Calculated properties

## LiYSe₂ (space group I4₁/amd)
r2SCAN+D4 results
volume: 23 Å³ per atom

## Bi2HgSe4 (space group Cmc21)
HSE06 results
theoretical band gap: 1.4 eV

## EuGd₂TlN (space group P4/mmm)
r2SCAN results
largest atomic moment: 7.03 μB
magnetisation: 0.00 T
size of the spin polarisation at Fermi level: 0.0 %
lead of parallel spins over the best other order: -5.5 meV per magnetic atom

## NaCuF₄ (space group C2/m)
r2SCAN results
density: 3.59 g/cm³
energy above competing phases: 40 meV/atom
cohesive energy: 3.52 eV/atom

## GaGe₂As (space group Pmm2)
r2SCAN results
magnetic moment: 0.0 μB per atom

## CsInBr₄ (space group Cmc2₁)
r2SCAN+rVV10 results
density: 4.34 g/cm³
energy above competing phases: 64 meV/atom
cohesive energy: 2.91 eV/atom

## Na₇Fe₃O₄S₄ (space group P-4)
r2SCAN results
density: 2.86 g/cm³
energy above competing phases: 43 meV/atom
cohesive energy: 3.89 eV/atom

## Ca₄Rh₅Pt₃ (space group R-3m)
PBE results
magnetic moment: 0.0 μB per atom